First-principles data

Q: What does GGA-PBEsol give for BiAgSiSe₄ (space group I4̄)?
A: The electron effective mass m* is 0.42 m_e.

Task: estimate the GGA-PBEsol result for SrP2PtO6 (space group R-3m).
Answer: mean atomic volume 13 A^3/atom

Task: estimate the r²SCAN result for Au3AgIn3Sb2 (space group F222).
Answer: density of states within about 0.4 eV of the Fermi energy 0.304 states/eV per atom

Q: What does rev-vdW-DF2 give for ZnPb₂O₂Cl₂ (space group C2/m) (cell parameters taken from Sn₂ZnO₂Cl₂)?
A: The hole effective mass m_h* harmonically averaged over directions is 1.077 m_e.

Task: estimate the GGA-PBEsol result for BaIr2B2 (space group I4/mmm).
Answer: density of states within about 0.2 eV of the Fermi energy 0.254 states/eV per atom

Q: What does r²SCAN give for Ni₄PdPtRu₂ (space group Pmm2) ((010) in-plane biaxial strain of +2%)?
A: The longest Ni–neighbour distance in the first coordination sphere is 2.737 Å and the strain along the (010) plane normal is -2.410 %.

Task: estimate the HSE result for Al₅Ni₂Hf (space group I4/mmm) ((001) in-plane biaxial strain of -3%).
Answer: calculated E_gap 0.0 eV

Task: estimate the GGA-PBEsol result for Ga₃PAs₂ (space group C2/c).
Answer: density of states within about 0.4 eV of the Fermi energy 0.468 states/eV per atom and ΔE relative to the C2/m ordered structure (56% unlike pairs) -1.345 meV per atom

Q: What does GGA-PBEsol give for TiVO3 (space group Pm-3m) (remark: not the ground state; doubtful)?
A: The density of states within about 0.2 eV of the Fermi energy is 0.775 states/eV per atom and the largest atomic spin magnetic moment is 1.459 μB.

Task: estimate the EV93 result for La₄AsPTe₂ (space group Pmm2) ((001)-plane biaxial strain: -3%, cell clamped out of plane).
Answer: calculated E_gap 0.0 eV

Q: What does r²SCAN give for Cd₃Au₂Sc₂ (space group C2/m)?
A: The Cd-site bond distance averaged over the first neighbor shell is 3.004 Å.

Q: What does GGA-PBEsol give for Ti4ZrFe5 (space group P4/mmm)?
A: The density of states within about 0.2 eV of the Fermi energy is 0.424 states/eV per atom, the isotropic shear modulus μ (Hill approximation) is 87.89 GPa, the Hill-averaged Young's modulus is 230.1 GPa, the elastic tensor component C11 is 379.4 GPa, the elastic tensor component C12 is 100.7 GPa and the elastic tensor component C13 is 118.4 GPa.

Q: What does N12 give for Ag₅Mg₄Sr (space group P4/mmm)?
A: The mean atomic volume is 20 A^3/atom.

Q: What does GGA-PBEsol give for NiFeB₂ (space group Amm2)?
A: The mass density is 7.240 g/cm^3, the ⟨d_NN⟩ is 1.952 Å, the a-axis lattice constant is 2.990 Å, the unit-cell edge length b is 2.868 Å, the cell length c is 7.283 Å and the average distance from the Ni site to its 7 nearest neighbors is 2.124 Å.

Q: What does GGA-PBEsol give for Ga4AlBAs6 (space group P3m1) (on the lattice of Ga4AlBP6)?
A: The calculated E_gap is 0.2 eV.

Q: What does BEEF-vdW give for Ag₄Mg₂Eu (space group I4/mmm)?
A: The density of states within about 0.2 eV of the Fermi energy is 0.588 states/eV per atom, the spin polarization ratio near the Fermi energy is 44.14 % and the largest atomic spin magnetic moment is 6.610 μB.

Task: estimate the GGA-PBEsol result for La2ScGaO6 (space group C2/m) (on the lattice of La2ScAlO6).
Answer: electron effective mass m* 0.98 m_e

Task: estimate the CHGNet 0.3.0 (machine-learned potential) result for aluminium nitride (+3.38% shear deformation between [112̄0] and [11̄00]).
Answer: E_strain 2.684 meV per atom and σ_shear 2.461 GPa

Task: estimate the r²SCAN result for HfZr6In (space group Amm2).
Answer: mean atomic volume 23 A^3/atom

Q: What does GGA-PBEsol give for Hg₂SnPb₂Se₅ (space group R3m)?
A: The heat of formation is -0.3 eV per atom.

Q: What does TM give for CdHg₂SeTe₂ (space group P3m1)?
A: The heat of formation is -0.2 eV per atom.

Task: estimate the HSEsol result for In₂Pu (space group Cmmm) ((100) in-plane biaxial strain of +0.75%) (remark: not the ground state).
Answer: density of states within about 0.4 eV of the Fermi energy 0.430 states/eV per atom

Task: estimate the r2SCAN-L result for TaMoCo (space group I4mm) (remark: doubtful: it includes the strain energy of another functional's geometry).
Answer: heat of formation 0.1 eV per atom

Task: estimate the HSE result for In₃AsS₃ (space group Cm) ((010) in-plane biaxial strain of -0.75%).
Answer: longest As–neighbour distance in the first coordination sphere 2.622 Å and strain along the (010) plane normal 0.281 %